Computed values

crystal; space group; system; theory; remark; result
Mg9In2Al; #123; neutral N interstitial (N_{i}), simulation box of 48 atoms; r²SCAN; -; greatest distance moved by any host atom 0.228 angstrom
CuBC4N4; #215; W on the Cu site (W_{Cu}), 1 out of 4; WC; -; "total spin moment m_s of the cell 1 μB; max. atomic spin moment m_s 0.267 μB"
Cd2HgSeTe2; Cm; -; GGA-PBEsol; -; wavenumber of the lowest-lying optical phonon at the Brillouin zone centre (negative if imaginary) 26.82 cm-1
Cd2OSe; #122; Ag on the Cd site (Ag_{Cd}), 1 out of 16; sX-LDA; -; "calculated maximum gap around the Fermi energy 0.518 eV; calculated energy gap between occupied and unoccupied states 0.518 eV; total spin moment m_s of the cell 1 μB; max. atomic spin moment m_s 0.265 μB"
Ti3ZnC2 MAX phase; -; -; r2SCAN+D3(BJ)-ATM; -; average DOS within approximately ±0.4 eV of the Fermi level 0.429 states/eV per atom
ZrZn3; P63/mmc; -; HSE06; -; average DOS within approximately ±0.4 eV of the Fermi level 0.322 states/eV per atom
Mo2Ga2C; P63/mmc; Ge substituting for Ga, 1 in 16; rev-vdW-DF2; doubtful: it includes the strain energy of another functional's geometry; substitution energy 0.07 eV
Zr3Cu4Al2; C2/m; -; MACE-MPA-0 (machine-learned potential); -; bulk modulus 105 GPa
Pd5Si; #63; Pb on the Si site (Pb_{Si}), 1 out of 6; HSE06; -; average DOS within approximately ±0.4 eV of the Fermi level 0.443 states/eV per atom
Y2Ni4GeAs3; P-4m2; Co substituting for As (5-fold site), 16.7% Co; GGA-PBEsol; -; "a 4.021 angstrom; c-axis lattice parameter 9.512 angstrom; mean dopant–neighbour distance over the 5 closest atoms 2.332 angstrom; change in cell volume per atom -0.459 %"
Ba3Pt7Cu2; R-3m; -; HSE12s; -; average DOS within approximately ±0.4 eV of the Fermi level 0.259 states/eV per atom
Mg4HfZrTi2O12; #146; -; TPSS; -; m_e* 4.60 m_e
2H-NbSe2; P63/mmc; Ti substituting for Nb, 1 in 8; HSE06; doubtful: the cells may be in different spin or electronic states, so their differences needn't come from the stated change; average DOS within approximately ±0.4 eV of the Fermi level 0.205 states/eV per atom
Al2BAs3(100) surface; #119; 3.8 Å thick film; HSE06; -; calculated smallest direct gap 1.930 eV
Sn3GeSe4; #6; Al on the Ge site (Al_{Ge}), 1 out of 4; HSE06; -; "calculated maximum gap around the Fermi energy 0.409 eV; calculated energy gap between occupied and unoccupied states 0.000 eV"
NiAlO4; #47; -; r2SCAN+SOC; -; "average DOS within approximately ±0.4 eV of the Fermi level 0.474 states/eV per atom; max. atomic spin moment m_s 0.353 μB; magnitude of the largest atomic orbital magnetic moment 0.003 μB"
SrB2S4; #10; As on the S site (As_{S}) (site 1 of 2), 1 out of 16; AM05; -; "total spin moment m_s of the cell 1 μB; max. atomic spin moment m_s 0.186 μB"
FeSi2(001) surface; #123; 5.1 Å thick film; r²SCAN; -; "average nearest-neighbor distance ⟨d_NN⟩ 2.386 angstrom; film thickness measured between the outermost atomic centers 2.901 angstrom; separation of the closest pair of atoms 2.386 angstrom"
chalcopyrite MgSnSb2; -; -; MACE-MPA-0 (machine-learned potential); -; ΔH_f -0.13 eV/atom
IrCuAl2; #67; Sn on the Al site (Sn_{Al}) (12-fold site), 1 out of 24; MACE-MPA-0 (machine-learned potential); -; substitution energy 1.89 eV
Cd5S2Se3(100) surface; #5; 4.7 Å thick film; GGA-PBEsol; -; CBM depth below vacuum 4.53 eV
CoPdNi; C2/m; -; EAM (force field); without LO-TO splitting; highest Γ-point phonon frequency 272 cm-1
MgLa2YN; #123; neutral Mg vacancy (V_{Mg}), 30-atom cell, chemical potentials of the pure elements; TM; doubtful: it includes the strain energy of another functional's geometry; ΔE_f 2.07 eV
VSn3S8; R-3m; -; HSE06; -; max. atomic spin moment m_s 1.106 μB